Simulation summary

## Cu (space group Fm-3m), in hydrostatic tension
RPBE results
remark: not checked against measurements
ideal strength under isotropic triaxial tension (first maximum of the Cauchy stress): 17.6 GPa
mean linear engineering strain at peak stress: 14 %

## Al (space group Fm3̄m, No. 225), under negative hydrostatic pressure
DFT-PBEsol results
remark: not checked against measurements
ideal strength under isotropic triaxial tension (first maximum of the Cauchy stress): 12.6 GPa
mean linear engineering strain at peak stress: 14 %